## silicon-I, Fe_{i}–Zn_{Si} complex, charge 0, spin 2, about Cs symmetry, nucleus: Si with 3 Si at 2.34 to 2.35 Å, 1 Zn at 2.43 Å and 1 Fe at 2.74 Å, 2.74 Å from the atom with the most spin
DD-PBE0 on HSE06 geometries results
spin density integrated over the atom's Voronoi cell: 0.061 electrons